1. Cu-Ni-Al compound Cu2NiAl (F-43m, cubic): WC calculated band gap 0.00 eV
2. tantalum tungsten nitride TaW6N7 (R-3, rhombohedral): MACE-MPA-0 (machine-learned potential) volume 10.6 Å³/atom
3. β-Ge3N4 (P63/m), +1% biaxial strain in the (0001) plane: PBEsol volume 12.6 Å³/atom
4. BaCoNiO5Sr (Pmmm, orthorhombic), 6 GPa: PBE magnetic moment 0.47 μB/atom
5. lanthanum yttrium gallium oxide LaYGa2O6 (I-42m, tetragonal): PBE calculated band gap 3.37 eV
6. H4AsF (P63mc): PBEsol mean distance to the nearest neighbour 1.337 Å, mean distance from the As site to its 4 nearest neighbours 1.674 Å
7. Al4AsSb3 (P-43m, cubic): r2SCAN electron effective mass 0.18 m_e
8. thorium bismuth telluride ThBiTe (P4/nmm, tetragonal): TPSS (remark: doubtful: it includes the strain energy of another functional's geometry) formation energy -0.98 eV/atom